{"formula": "Y3Si", "sg": "Pnma", "case": "(010) surface, 13.6 Å film", "xc": "LDA", "density of states within about 0.2 eV of the Fermi energy [states/eV per atom]": 1.254}
{"formula": "Ca2Pd3Sb", "sg": "P63/mmc", "case": "(10-10) surface, 14.5 Å film", "xc": "TASK", "density of states within about 0.2 eV of the Fermi energy [states/eV per atom]": 0.445}
{"formula": "TiCoAl", "sg": "Cmcm, no. 63", "case": "(1 0 0) surface, film 7.7 angstroms in thickness", "xc": "LDA", "density of states within about 0.2 eV of the Fermi energy [states/eV per atom]": 0.620}
{"formula": "HfZr2MoC4", "sg": "C2/m, no. 12", "case": "(0 1 0) surface, film 6.4 angstroms in thickness", "xc": "PBEsol", "density of states within about 0.2 eV of the Fermi energy [states/eV per atom]": 0.376}